DFT results

crystal	system	theory	remark	result
monoclinic HfO2(-111) hydroxylated to 2.3 bridged and 2.3 terminal OH groups/nm²	surface O atom (bonded to 2 Hf, and to Hf of the adsorbate; 0.7 Å below the adsorbate-free surface's top heavy atom) beside the adsorbed product of the step O-H* + O-Hf(C5H5)(NMe2)2* → (O)2Hf(C5H5)(NMe2)* + HNMe2 (earlier: HfCp(NMe2)3 binds at O-H and loses NMe2 as HNMe2), adsorbed at a surface density of 0.76 × 10¹⁴ per cm²	PBEsol ΔSCF on r2SCAN+rVV10 geometries	its lab check passed, but had no case like this; the product may have lower forms	oxygen 1s ionisation energy referred to the adsorbate-free surface's vacuum level after calibration against a single measured line 534.95 eV; oxygen 1s core-electron binding energy shift (ΔCEBE) from the same level in the substrate -0.40 eV
bare a-Al2O3 surface	surface O atom (bonded to 2 Al, and to O of the adsorbate; level with the adsorbate-free surface's top heavy atom) beside adsorbed atomic O, adsorbed at a surface density of 0.90 × 10¹⁴ per cm²	HSE06 ΔSCF on r2SCAN+rVV10 geometries	one small patch, and a learned potential made the glass; less sure, as electrons probably drifted into a level that the hole pulls down	oxygen 1s ionisation energy referred to the adsorbate-free surface's vacuum level after calibration against a single measured line 538.11 eV; oxygen 1s core-electron binding energy shift (ΔCEBE) from the same level in the substrate 1.28 eV
α-cristobalite SiO2(101) with 2.4 OSiMe3 and 2.4 OH per nm²	surface O atom (bonded to H and Si, and to Al of the adsorbate; 3.4 Å below the adsorbate-free surface's top heavy atom) beside intact adsorbed AlMe2Cl, coverage 0.61 per nm²	r2SCAN ΔSCF on r2SCAN+rVV10 geometries	its lab check passed, but had no case like this; one of several forms of this termination	oxygen 1s ionisation energy referred to the adsorbate-free surface's vacuum level after calibration against a single measured line 539.19 eV; oxygen 1s core-electron binding energy shift (ΔCEBE) from the same level in the substrate 1.92 eV; initial-state contribution to the O 1s core-level shift relative to the substrate peak 1.71 eV; final-state (screening) contribution to the O 1s binding energy shift from the substrate line 0.21 eV
amorphous InGaZnO4 with 6.9 OH per nm²	surface O atom (bonded to Zn and Ga, and to C of the adsorbate; 0.4 Å below the adsorbate-free surface's top heavy atom) beside intact adsorbed CF2, coverage 0.86 per nm²	HSE06 ΔSCF on r2SCAN+rVV10 geometries	its lab check passed, but had no case like this; one small patch, and a learned potential made the glass; the surface is metastable, as it has a lower form; a bond of the surface opens	oxygen 1s ionisation energy referred to the adsorbate-free surface's vacuum level after calibration against a single measured line 536.70 eV; oxygen 1s core-electron binding energy shift (ΔCEBE) from the same level in the substrate 2.17 eV